Calculated properties

compound & space group & system & theory & mean nearest-neighbour (NN) spacing [angstrom] & shortest center-to-vertex distance in the Se coordination polyhedron [angstrom] & d$_{max}$ from Se to its first coordination shell [angstrom] \\
\hline
Mg$_3$Cd$_3$S$_4$Se$_2$ & No. 8 & +3.38% shear strain between [010] and [001] & DFT (PBEsol) & 2.641 & 2.701 & 2.785 \\